DFT results

A neutral germanium-site vacancy (VGe) (site 3 of 5) in Ge<sub>5</sub>N<sub>8</sub>Si [Pm] (28 atoms/cell) was studied in LDA, where its computed largest E<sub>g</sub> near the Fermi energy equals 1.804 eV and its computed energy separation between the highest filled and lowest empty states equals 0.000 eV.

Within PBEsol, MgPb<sub>4</sub>Se<sub>5</sub> [I4] is found to have a volume of 27.0 Å^3/atom.